DFT-LDA run on ZrGe2O6 in C222 finished: electron band mass = 0.75 m₀
rev-vdW-DF2 run on hexagonal B2 N1 P1 in P-6m2, P = 1.5 GPa finished: electron band mass = 0.11 m₀
r²SCAN run on YSc2InN4 in R-3m, -1.2% uniaxial strain along [0001] finished: electron band mass = 0.42 m₀
GGA-PBEsol run on rhombohedral Ba3 O6 W1 in R-3, +0.8% biaxial strain parallel to (0001) finished: electron band mass = 1.01 m₀
r²SCAN run on triclinic Nb1 O6 Sb1 Ti1 in P-1, +1% biaxial strain parallel to (001) (remark: doubtful) finished: electron band mass = 1.77 m₀
GGA-PBE run on CaCN2 in R-3m, +3% shear strain between [0001] and [1-100] finished: electron band mass = 0.62 m₀
GGA-PBE run on Cd2Zn6S5Se3 in P3m1, +1% biaxial strain in the (11-20) plane finished: electron band mass = 0.13 m₀
GGA-PBEsol run on monoclinic Br3 Cl3 Cs2 Ge2 in Cm, P = 0.5 GPa finished: electron band mass = 0.12 m₀